First-principles data

Task: estimate the PET-OMat-S (machine-learned potential) result for RuPd2Ni3GeSi2 (Amm2).
Answer: volume 12.9 Å³/atom

Q: What does DFT-r2SCAN give for Ti4CoNi3 (Amm2)?
A: The volume is 13.3 Å³/atom.

Task: estimate the DFT-r2SCAN result for Bi2Se2ICl (Pmn21).
Answer: volume 33.7 Å³/atom

Task: estimate the PET-OMat-S (machine-learned potential) result for Fe2RuNi2Cu (C2).
Answer: volume 11.7 Å³/atom

Q: What does DFT-PBEsol give for RbSr2TaO5 (Immm)?
A: The volume is 15.8 Å³/atom.

Q: What does DFT-HSE06 give for LaLu3Cr4C2Si4 (Amm2)?
A: The volume is 16.1 Å³/atom.

Q: What does SevenNet-l3i5 (machine-learned potential) give for RhNi3 (I4/mmm)?
A: The volume is 11.8 Å³/atom.

Q: What does DFT-r2SCAN give for VFePtPd (I-4m2) (remark: doubtful)?
A: The volume is 14.1 Å³/atom.

Task: estimate the DFT-r2SCAN result for ScAgTe2O8 (Cmmm).
Answer: volume 12.6 Å³/atom

Task: estimate the PET-MAD-S 1.6+D3(BJ) (machine-learned potential) result for CsNaGeF6 (C2).
Answer: volume 18.6 Å³/atom

Task: estimate the PET-OMAD-S (machine-learned potential) result for Pb2Sn2SeS3 (Cmmm).
Answer: volume 25.4 Å³/atom

Q: What does DFT-PBEsol give for NbNi2 (Cmcm)?
A: The volume is 12.8 Å³/atom.